| formula | space group | case | functional | remark | result |
|---|---|---|---|---|---|
| CaPtAl | P4/nmm | - | DFT-HSE06 | doubtful: it includes the strain energy of another functional's geometry | ΔEf -1.04 eV/atom |
| CdPbS3Sn (11-20) surface | P3m1 | 6.0 Å film | DFT-r2SCAN | - | computed bandgap energy 0.74 eV |
| In2S3Si | P-1 | neutral sulfur-on-indium antisite defect (1-fold site), 36-atom cell, from the pure elements | vdW-DF-cx | doubtful: it includes the strain energy of another functional's geometry | defect formation enthalpy ΔHf 1.46 eV |
| S4Se2Sn2Ta | C2/m | free-standing 2D crystal, 2 layers | HSE06+D3(BJ) | - | computed bandgap energy 0.00 eV |